- CoCrO4 (Cmcm): PBEsol+DMFT max. long-lived d moment (PM state) 1.374 μB, maximum equal-time d-shell moment 1.818 μB, quasiparticle mass enhancement 2.538
- K1 Li1 Te2 Zn1 (I$\bar{4}$m2, no. 119), neutral interstitial lithium (Li$_\text{i}$), 25-site supercell, all Δμ = 0 relative to the elemental phases: r²SCAN+D3(BJ) energy of formation 1.13 eV
- Co1 P2 Ru1 (P2$_1$/m, no. 11), (0 0 1)-oriented surface, 11.5 Å thick layer: DFT-r2SCAN work function φ 5.28 eV
- Al1 Co2 Si2 (P$\bar{3}$m1, no. 164), substitutional arsenic impurity at the cobalt site (AsCo), 16.7% As doping: DFT-r2SCAN mean density of states in a window of roughly ±0.4 eV centred on E$_F$ 0.324 states/eV per atom
- Sc2PBi (R3m): DFT-r2SCAN mean density of states in a window of roughly ±0.4 eV centred on E$_F$ 0.658 states/eV per atom
- Cd4 Hg1 S6 Zn1 (Cm, no. 8): WC (remark: doubtful: it includes the strain energy of another functional's geometry) mixing energy relative to Cd$_2$HgS$_3$ and Cd$_2$ZnS$_3$ in the Imm2 structure 2.272 meV per atom
- Bi1 K1 Sr1 (P6$_3$/mmc, no. 194), (10$\bar{1}$0)-oriented surface, 20.4 Å thick layer: DFT-r2SCAN work function φ 3.66 eV
- In2STe2 (Cm), neutral S vacancy, 35-atom cell, from the pure elements: DFT (LDA) (remark: doubtful: it includes the strain energy of another functional's geometry) energy of formation 1.43 eV